First-principles data

r²SCAN shifted to the HSE06 gap predicts that cubic LiTaOsSn (F-43m, No. 216) has a refractive index at long wavelengths of 4.23, an electronic permittivity of 17.9, a refractive index at 589 nm of 6.47, an onset of direct absorption at 1 per μm of 2.12 eV, a calculated onset above band gap of 0.90 eV and an onset of direct absorption at 10 per μm of 2.14 eV.